{"formula": "pre-reaction complex of the gas-phase ligand exchange AlCl3 + Al(CH3)3 → Al(CH3)Cl2 + Al(CH3)2Cl", "case": "S = 0", "xc": "PW6B95-D3(BJ)//ωB97X-D3(BJ)", "remark": "not checked against measurements", "H(298 K) − ΣH(free reactants, 298 K) [kJ/mol]": -53.5}
{"formula": "hydrogenated amorphous silicon carbonitride (SiCN:H) with 21% H (modelled as Si46N32C26H28)", "case": "one H2 molecule, at one cell's lowest site, centred 2.34 Å from the nearest atom of the undisturbed glass, closest contact H to H 2.17 Å, at rest", "xc": "r2SCAN+rVV10", "remark": "the glass is a bond-switching model; for the intact gas, which may also react with the glass", "highest harmonic eigenfrequency of the guest with the glass immobilised [cm^-1]": 4310, "2nd highest guest harmonic frequency in the frozen-host approximation [cm^-1]": 370, "rigid-host harmonic frequency ω of guest mode 3 (in descending order of frequency) [cm^-1]": 300, "4th highest harmonic vibrational wavenumber of the guest in the rigid glass [cm^-1]": 300, "5th highest harmonic vibrational wavenumber of the guest in the rigid glass [cm^-1]": 230, "6th highest harmonic vibrational wavenumber of the guest in the rigid glass [cm^-1]": 120}
{"formula": "Si(100)-(2×1):H,NH2 (one of each per dimer, NH2 at the same end of every dimer in a row)", "case": "band of the antisymmetric N-H stretch of weakly hydrogen-bonded NH2 bonded to Si (one mode per cell) at the reacting site after the step N-H* + SiMe3(NMe2) → N-SiMe3* + HNMe2, in-plane cell area of 1.2 nm²", "xc": "r2SCAN+rVV10", "remark": "the product may have lower forms", "bond length averaged over the stretching bonds [Å]": 1.013, "Cartesian interatomic force constant along the bond [eV/Å²]": 41.4, "hydrogen-to-carbon distance in the hydrogen bond [Å]": 2.49}
{"formula": "IrCl(CO)3* + Zn(C2H5)* → Zn(C2H5)Cl* + Ir(CO)3* on Ir(111)", "xc": "r2SCAN+rVV10//rev-vdW-DF2", "remark": "this method puts whole depositions too far uphill; a bond is so stretched that an adsorbate may be little more than its pieces", "reaction energy at infinite separation of the adsorbed species [eV]": 0.13}
{"formula": "lithium metatantalate", "sg": "R3c", "case": "LiNbO3-type, uniaxial compression along [0001], other stress components relaxed", "xc": "r²SCAN", "remark": "past the first instability in r2SCAN", "smallest eigenvalue ρv² of the acoustic tensor under 14% compressive strain [GPa]": -43.7, "smallest eigenvalue ρv² of the acoustic tensor under 16% compressive strain [GPa]": -946.3, "smallest eigenvalue ρv² of the acoustic tensor under 18% compressive strain [GPa]": -173.4, "smallest eigenvalue ρv² of the acoustic tensor under 20% compressive strain [GPa]": -330.0, "smallest eigenvalue ρv² of the acoustic tensor under 29% compressive strain [GPa]": -664.3}
{"formula": "Pca2_1 ZrO2 (001) slab in vacuum (6 cation layers)", "case": "2 NH3 added per 27 Å² cell on each of the two surfaces, polar c axis, (+) and (−) faces those of the as-cut slab", "xc": "r2SCAN on r2SCAN+rVV10 geometries", "remark": "not checked against measurements", "bulk energy of the parent phase with respect to monoclinic P21/c bulk [meV per cation]": 50.0}
{"formula": "gas-phase reaction [LaCl3]2 → 2 LaCl3", "xc": "CCSD(T)//PBE0-D3(BJ)", "remark": "not checked against measurements", "ΔH_diss(298 K) [kJ/mol]": 205.8}
{"formula": "non-crystalline SiO2 with 4.1 surface OH groups per square nanometer", "case": "RuO4 adsorbed on a full inhibitor layer of acetic acid (bound by AcOH + OH* → C2H3O2* + H2O; 3.4 per nm²), less one molecule per cell,, A = 1.45 nm² per cell", "xc": "r2SCAN+rVV10", "remark": "not checked against measurements; one patch of a glass that a learned potential made; the slab has a lower form", "adsorption energy of the intact molecule, negative when bound [eV]": -0.55}
{"formula": "monoclinic (P21/c) ZrO2 with Gd on 3.12% of the cation sites and Ta on 3.12% of the cation sites", "case": "stress-free, one quasi-random Zr30GdTaO64 cell", "xc": "HSE06 on r2SCAN+rVV10 geometries", "remark": "not checked against measurements; 4f levels left out", "top of the occupied states relative to that of the polar Pca2_1 phase, anion-aligned [eV]": -0.02, "conduction band edge relative to that of the polar Pca21 phase, with levels aligned at the anions [eV]": -0.13}
{"formula": "gas-phase reaction TaF5 + HCl → TaClF4 + HF", "xc": "ωB97M-V//ωB97X-D3(BJ)", "remark": "this method missed its lab check on transition metals' reaction enthalpies", "reaction enthalpy ΔHr (298 K) [kJ/mol]": 33.7, "reaction free energy ΔG at 100 °C and 1 bar [kJ/mol]": 31.6, "reaction free energy ΔG at 200 °C and 1 bar [kJ/mol]": 31.1, "reaction free energy ΔG at 300 °C and 1 bar [kJ/mol]": 30.6, "reaction free energy ΔG at 400 °C and 1 bar [kJ/mol]": 30.0}
{"formula": "RhCl(CO)2(ads) → Rh(CO)2(ads) + Cl(ads) on Rh(111) at a H precoverage of 6.0 nm⁻²", "case": "in-plane cell area 1.01 nm²", "xc": "harmonic transition-state theory on rev-vdW-DF2", "remark": "this method missed its lab check on clean surfaces' barriers; may be too fast, as any rise to the separated fragments isn't counted", "decadic logarithm of the forward rate coefficient in s⁻¹ at 200 °C": 12.0, "decadic logarithm of the forward rate coefficient in s⁻¹ at 300 °C": 12.0, "decadic logarithm of the forward rate coefficient in s⁻¹ at 400 °C": 12.0, "log10(reaction probability per collision from the gas) at 300 °C, site blocking by the layer ignored": 0.0}
{"formula": "clean Ga-adatom GaN(0001)-(2×2) surface", "case": "reaction InCH3(g) → InCH3* (adsorption of a growth species), A = 1.05 nm² per surface cell", "xc": "rev-vdW-DF2//r2SCAN+rVV10", "remark": "not checked against measurements", "adsorption energy E_ads (negative if bound) [eV]": -2.19}